Calculated properties

4H-silicon carbide, substitutional boron on the carbon site adjacent to substitutional fluorine on the carbon site (B<sub>C</sub>–F<sub>C</sub>), 4H polytype, charge +1, spin 1/2, on the quasi-cubic site of C and the quasi-cubic site of C, about C1 symmetry, nucleus: Si with 4 C at 1.87 to 1.90 Å, 3.12 Å from the atom with the most spin by r2SCAN on HSE06 geometries (remark: this charge is never the stable one; the isotropic part lacks core polarization) => isotropic hyperfine interaction with the ²⁹Si nucleus -91.7 MHz, silicon-29 dipolar hyperfine coupling constant (A∥ − A<sub>iso</sub>)/2 -1.13 MHz
the reaction MoBr4* → MoBr3* + Br* on Si-terminated Mo3Si(110) by r2SCAN+rVV10//rev-vdW-DF2 (remark: this method puts whole depositions too far uphill) => energy of reaction with all species adsorbed separately -0.58 eV